Calculations on YScBN3 in Imm2, No. 44 with MACE-MPA-0 (machine-learned potential) yield a volume of 12 Å³ per atom.

With PBE+D3(BJ), we obtain for Hf3S4Se2 in P-3m1 a lowest optical phonon at the zone centre (negative if imaginary) of 20.48 cm⁻¹.

Calculations on SbCrN in P4/nmm, No. 129 with MACE-MPA-0 (machine-learned potential) yield a formation energy of 0.5 eV per atom.

With DFT (PBE), we obtain for InAlO3 in R3c, No. 161 (+3% biaxial strain in the (0001) plane) a strain normal to the (0001) plane of -1.909 %.

With PET-OMat-S (machine-learned potential), we obtain for Al8C3Si3 in Cm (+2% biaxial strain in the (001) plane) a volume of 16 Å³ per atom.

Calculations on ordered Cd0.25Zn0.75O in P-4m2, No. 115 with DFT-LDA yield a hole mass (harmonic mean over directions) of 0.215 m_e.

Calculations on KYHf2S6 in Amm2 with MACE-MPA-0 (machine-learned potential) yield a lowest optical phonon at the zone centre (negative if imaginary) of -67.37 cm⁻¹.

Calculations on NbMo in R-3m, No. 166 with DFT (PBE) yield a volume of 17 Å³ per atom.

Calculations on Ti3Co3GeSi2 in P-62m, No. 189 (+2% uniaxial strain along [1-100]) with DFT (PBE) yield a density of states within about 0.2 eV of the Fermi level of 0.793 states/eV per atom, a spin polarisation near the Fermi level of 3.80 %, a largest spin moment on one atom of 0.154 μB, an energy relative to the unstrained cell of 3.359 meV/atom and a uniaxial stress, positive in tension of 3.989 GPa.

With DFT (PBE), we obtain for ordered Sc0.6Al0.4N in R-3m, No. 166 (-1.5% biaxial strain in the (0001) plane) a hole mass (harmonic mean over directions) of 0.475 m_e, an energy relative to the unstrained cell of 8.029 meV/atom and a mean in-plane stress, positive in tension of -8.298 GPa.

With DFT (PBEsol), we obtain for Hg3S2Se in I-4m2, No. 119 (on the lattice of Cd3S2Se) (remark: doubtful) an elastic constant C44 of 18.95 GPa, a Poisson's ratio (Hill average) of 0.409, a longitudinal speed of sound in a polycrystal of 3.195 km/s, a transverse speed of sound in a polycrystal of 1.253 km/s and an elastic Debye temperature of 142.9 K.

As measured, S (Fddd) has a Young's modulus of 19.4 GPa. As measured, S (orthorhombic, Fddd) has a shear modulus of 5.3 GPa (single crystal, 298 K, isotropic average). With r2SCAN+D3(BJ)-ATM, we obtain for S in P3121, No. 152 a hole mass (harmonic mean over directions) of 0.897 m_e, a shear modulus (Hill average) of 8.24 GPa, a Young's modulus (Hill average) of 21.09 GPa, an elastic constant C11 of 13.26 GPa and an elastic constant C12 of 5.29 GPa.